Calculated properties

compound  symmetry  case  method  remark  result
ordered Ta<sub>0.5</sub>Nb<sub>1.5</sub>Se  P4mm  -1.5% biaxial strain in the (001) plane  TPSS  -  D(E) averaged from about 0.2 eV below to about 0.2 eV above E<sub>F</sub> 0.702 states/eV per atom
Sr2ScAuO6  Fm-3m  -  hybrid DFT (HSE06)  doubtful  hole conductivity effective mass (directional harmonic mean) 2.416 m_e